DFT results

At the r²SCAN+rVV10 level, initially bare MgO(100) after replacing 2.8 O per nm² with S (periodic surface cell, 1.41 nm² in area) (remark: from a provisional projection) shows an average Mg-O back-bond ICOHP before surface modification (bonds that stay intact, surface Mg that receives 1 added S) of -1.36 eV and a mean ICOHP per intact Mg–O back bond in the modified surface, surface Mg carrying 1 added S of -1.33 eV.